Calculated properties

Within PBE, Cd1 P4 Sb2 Zn2 (P-42m) is found to have a density of electronic states g(E) within roughly 0.4 eV on either side of the Fermi level of 0.211 states/eV per atom, a G<sub>Hill</sub> of 9.84 GPa, an E<sub>VRH</sub> of 27.80 GPa and a highest Γ-point phonon frequency of the simulation cell of 288.4 cm^-1.
Ge was studied in PBE+D3(BJ), where its density of electronic states g(E) within roughly 0.4 eV on either side of the Fermi level equals 0.035 states/eV per atom.
Al8 Cu2 Ir1 Pt1 (P422) was studied in PW91, where its density of electronic states g(E) within roughly 0.4 eV on either side of the Fermi level equals 0.394 states/eV per atom.
Vanadium substituting for molybdenum in Mo1 O3 (Pm-3m) (1 in 8) was studied in PBEsol (remark: doubtful), where its density of electronic states g(E) within roughly 0.4 eV on either side of the Fermi level equals 0.259 states/eV per atom and its spin polarization near the Fermi level equals -1.69 %.
Si substituting for As (site 3 of 3) in Ga6PNAs3Sb (P1) (1 in 12) was studied in LDA, where its density of electronic states g(E) within roughly 0.4 eV on either side of the Fermi level equals 0.110 states/eV per atom.
Within r2SCAN, In<sub>Al</sub> (next to 8 Al, 1 Nb and 3 Ti) in Al6 Nb1 Ti1 (C2/m) (1 in 18) is found to have a density of electronic states g(E) within roughly 0.4 eV on either side of the Fermi level of 0.303 states/eV per atom.
Within PBE, In1 N1 Sc3 (P4/mmm) (under -0.5% of biaxial strain in the (001) plane) is found to have a density of electronic states g(E) within roughly 0.4 eV on either side of the Fermi level of 0.459 states/eV per atom.
Within PBE, Mg<sub>Ti</sub> in C4 Nb1 Ta2 Ti1 (R3m) (1 in 4) is found to have a density of electronic states g(E) within roughly 0.4 eV on either side of the Fermi level of 0.310 states/eV per atom.
V<sub>Pd</sub>[0] in Ca1 Pd2 Si2 (I4/mmm) (25-atom cell) was studied in TPSS, where its density of electronic states g(E) within roughly 0.4 eV on either side of the Fermi level equals 0.506 states/eV per atom.
Al<sub>Si</sub> (site 3 of 4) in Ni2 Pd1 Si4 Ti1 (Pm) (12.5% Al) was studied in PBEsol, where its density of electronic states g(E) within roughly 0.4 eV on either side of the Fermi level equals 0.593 states/eV per atom.
Within optB88-vdW, AcN (P63mc) is found to have a density of electronic states g(E) within roughly 0.4 eV on either side of the Fermi level of 0.104 states/eV per atom.
Within r2SCAN, P<sub>O</sub> (2-fold site) in Nb2 O6 Pb1 Sr1 (Cmmm) (1 in 18) is found to have a density of electronic states g(E) within roughly 0.4 eV on either side of the Fermi level of 0.284 states/eV per atom.